Calculations on Al9CaIr2 in P6/mmm with LDA (remark: doubtful: it includes the strain energy of another functional's geometry) yield a ΔE_f of -0.50 eV per atom.

Calculations on Ir_Ru in NiRuW2 in P4/mmm (on 1 of 8 sublattice sites) with vdW-DF-C09 yield an electronic DOS in a window of about ±0.4 eV centered on the Fermi energy of 0.601 states/eV per atom.

Calculations on the (001) facet of Ga2Mg3Pd3 in Cmcm (6.5 Å thin film) with HSE03 (remark: doubtful) yield an electronic DOS in a window of about ±0.2 eV centered on the Fermi energy of 0.250 states/eV per atom.

With PBEsol, we obtain for the (110) facet of NiRuSb2Ti2 in I-42d (6.3 Å thin film) a calculated bandgap energy of 0.00 eV.

With HSE06, we obtain for Y_Ti (15-fold site) in Sn3Ti5 in P63/mcm (on 1 of 20 sublattice sites) an energy of substitution of -0.43 eV.

With LDA, we obtain for the (100) facet of AgSrTe3V in P21/m (7.6 Å thin film) an electronic DOS in a window of about ±0.2 eV centered on the Fermi energy of 0.686 states/eV per atom, a DOS spin polarization near E_F of 97.70 % and a max. atomic spin moment m_s of 1.949 μB.

Calculations on the (110) facet of RuSn4 in Ccce (11.0 Å thin film) with r2SCAN yield a mean nearest-neighbor separation of 2.678 angstrom, a slab thickness d between the centres of the outermost atoms of 9.853 angstrom and a smallest interatomic separation of 2.624 angstrom.

Calculations on the (010) facet of ordered Hf0.6Ti0.4C in Immm (9.0 Å thin film) with optB88-vdW yield a WF of 4.39 eV.

With r2SCAN+rVV10, we obtain for Co6NiPd in P3m1 an electronic DOS in a window of about ±0.2 eV centered on the Fermi energy of 0.789 states/eV per atom, a DOS spin polarization near E_F of -65.19 % and a max. atomic spin moment m_s of 2.040 μB.

With r2SCAN, we obtain for Cd_La in fergusonite LaNbO4 (on 1 of 4 sublattice sites) a cell length a of 7.852 angstrom, a lattice parameter b of 11.41 angstrom, a c-axis lattice parameter of 5.547 angstrom, an average distance from the dopant site to its 8 nearest neighbors of 2.460 angstrom and a change in average atomic volume of -2.756 %.

With HSE06, we obtain for a slab cut parallel to the (0001) plane of InSn3 (≈11-Å-thick layer) a calculated bandgap energy of 0.00 eV.

Calculations on Ruddlesden-Popper Ba2O4Sn in I4/mmm with HSE06 yield a calculated largest eigenvalue gap in the neighborhood of the Fermi level of 4.447 eV and a calculated energy gap between occupied and unoccupied states of 4.447 eV.